Computed values

Crystal & Symmetry & Case & Theory & Remark & Magnetic moment [μB/atom] \\
\hline
CoFe & - & thin (110)-oriented layer, ~8 Å thick & PBEsol & - & 2.21 \\
H$_{6}$LiMnRb$_{2}$ & No. 164 & - & HSE06 & - & 0.20 \\
KV2Br6 & P-31m & - & r²SCAN & - & 0.56 \\
S$_{3}$Ta$_{2}$ & - & thin (110)-oriented layer, thickness ≈ 11 Å, Mo substituted for the outermost Ta & PBEsol & - & 0.04 \\
BaCoO$_{2}$(10-10) & No. 152 & film 16.4 angstroms in thickness & HSE06 & - & 0.75 \\
Cr$_{2}$Fe$_{5}$ & No. 139 & - & PBEsol & - & 1.43 \\
ordered FeGa$_{0.2}$Al$_{0.8}$(110) & No. 123 & film 8.1 angstroms in thickness & HSE06 & - & 1.23 \\
Fe$_{4}$PdPt$_{3}$ & No. 2 & - & HSE12s & - & 1.87 \\
Fe3Ir8 & - & (100) film, about 8 Å thick ({510} on the underlying cubic axes), with Rh for the outermost Ir & HSEsol & - & 1.11 \\
Co$_{2}$CuF$_{8}$Sr(100) & No. 65 & film 10.2 angstroms in thickness & r2SCAN+rVV10 & - & 0.58 \\
Co$_{2}$Pt & - & thin (001)-oriented layer, thickness ≈ 11 Å, Fe substituted for the outermost Co & mBEEF & - & 1.59 \\
Ba$_{3}$FeO$_{8}$Ru & No. 160 & - & PBEsol & - & 0.37 \\
S$_{2}$Se$_{2}$VZr & No. 10 & - & r2SCAN+D3(BJ) & - & 0.18 \\
CoGe & Pnma & (100) surface, 10.7 Å film & HSE06 & doubtful: the cells may be in different spin or electronic states, so their differences needn't come from the stated change & 0.69 \\
LaCrAs2 & R-3m & (11-20) surface, 4.0 Å film & GAM & - & 0.75 \\
FePt$_{3}$(100) & No. 139 & film 5.8 angstroms in thickness & LDA & - & 1.03 \\